DFT results

trigonal DyBaRbBr6 [P-31c, No. 163]; r2SCAN+rVV10 shifted to the HSE06 gap; n_o(589 nm) 1.76; index of refraction along c at a wavelength of 589 nm 1.73
trigonal Ru2SrO6 [P-31m, No. 162]; r2SCAN shifted to the HSE06 gap; n_o(589 nm) 3.12; index of refraction along c at a wavelength of 589 nm 2.41
monoclinic Ge4Te3S [P2/c, No. 13]; r2SCAN+rVV10 shifted to the HSE06 gap; refractive index for 589 nm light polarised at an angle of 29° to the a-axis 3.89; refractive index at 49° from [001] at a wavelength of 589 nm 4.21; n_b(589 nm) 4.71
orthorhombic Hf3O3N2 [Cmcm, No. 63]; r2SCAN shifted to the HSE06 gap; RI at 589 nm (along a) 2.33; n_b(589 nm) 2.18; index of refraction along c at a wavelength of 589 nm 2.22
monoclinic C14H8N4S2 [P2_1/c, No. 14]; r2SCAN+rVV10 shifted to the HSE06 gap; refractive index at 32° from [001] at a wavelength of 589 nm 1.68; n_b(589 nm) 2.22; refractive index for 589 nm light polarised at an angle of 47° to the a-axis 3.55
monoclinic PtRb2F8 [C2/m, No. 12]; r2SCAN shifted to the HSE06 gap; n_b(589 nm) 1.53; refractive index for 589 nm light polarised at an angle of 12° to the a-axis 1.69; refractive index at 35° from [001] at a wavelength of 589 nm 1.77
ecandrewsite (TiZnO3); r2SCAN shifted to the HSE06 gap; n_o(589 nm) 2.32; index of refraction along c at a wavelength of 589 nm 2.15
tetragonal AuCsC2 [P4/mmm, No. 123]; r2SCAN shifted to the HSE06 gap + SOC; n_o(589 nm) 1.75; index of refraction along c at a wavelength of 589 nm 2.68